First-principles data

[DFT (r2SCAN)] MgNiIn2 [Cmcm]: calculated band gap = 0.00 eV
[hybrid DFT (HSE06)] Zn2SnS4 [I-42m]: calculated band gap = 2.82 eV